First-principles data

According to SevenNet-0 (machine-learned potential), a neutral O interstitial in Pt4CuAl7 (R3m) (48-atom cell, from the pure elements) has a defect formation energy of -1.31 eV. According to TM, the Na_{Hg}⁰ defect in NaHgSe (C2/m) (24-atom cell, from the pure elements) (remark: doubtful: it includes the strain energy of another functional's geometry) has a defect formation energy of -0.20 eV.